First-principles data

According to RPBE ΔSCF on r2SCAN+rVV10 geometries, a surface Ru atom (bonded to 9 Ru, and to Cl of the adsorbate; 1.2 Å below the adsorbate-free surface's top heavy atom; one of 3 alike) beside reacted SiMeCl3 (split into CH3ClSi (on O and Ru) and 2 × Cl (on Ru)) on (0001) face of ruthenium with 25% of its hcp hollows filled by oxygen in a 2×2 superstructure (coverage 0.99 per nm²) (remark: its lab check passed, but had no case like this; other products may be lower) has an E_B(Ru 3d5/2) (E_F = 0, calibrated to one experimental line) of 279.70 eV and a ΔE_B(Ru 3d5/2) relative to the substrate line of -0.29 eV.